Calculations on randomly placed Mo atoms on Al sites in RuAl [Pm-3m] (2.8 per 100 lattice sites, or 6% of the Al sites) with DFT (PBEsol) yield a root mean square deviation (RMSD) of atomic positions from the lattice sites of 0.02 Å and a largest principal strain against the perfect crystal at equal volume (in any cell, uncertain by up to 2 points) of 0.1 %. Calculations on randomly distributed O interstitials in NbSi2 [P6_222] (concentration of 3.2 per 100 host sites) with DFT (PBEsol) yield a root mean square deviation (RMSD) of atomic positions from the lattice sites of 0.12 Å, a largest principal strain against the perfect crystal at equal volume (in any cell, uncertain by up to 2 points) of 0.4 %, a mean number of silicon neighbours around an interstitial of 2 and a mean number of niobium neighbours around an interstitial of 0.1.